Computed values

rhombohedral Hg₇Se₅Te₂ (space group R3m), under biaxial strain of +0.75% in the (0001) plane; PET-OMAD-S+D3(BJ) (machine-learned potential); energy relative to the unstrained cell 0.784 meV/atom; mean in-plane stress, positive in tension 0.564 GPa
orthorhombic Sc-Mn-Cu-Ga compound Sc₂MnCuGa₄ (space group Amm2); r2SCAN (remark: doubtful: it includes the strain energy of another functional's geometry); formation energy -0.48 eV per atom
tetragonal scandium platinum antimonide ScPt₅Sb (space group P4/mmm); LDA; density of states within about 0.2 eV of the Fermi level 0.175 states/eV per atom
Cs2ReF6 (space group P-3m1), -1.5% biaxial strain in the (0001) plane; HSE06; magnetic moment 0.33 μB per atom
monoclinic Fe-Co-Ni compound Fe₅Co₂Ni₅ (space group C2/m), +2.25% shear, axes [010] and [001]; HSE06; magnetic moment 1.88 μB per atom
PuB12 (space group Fm-3m), +2% uniaxial strain along [001]; LDA; magnetic moment 0.32 μB per atom
SiCl3 (space group R-3), at 0.5 GPa; rev-vdW-DF2; median energy of the optical transitions 9.102 eV
trigonal In₃BN₂P₂ (space group P3m1), P = 1.5 GPa; PBEsol; volume 16.5 Å³ per atom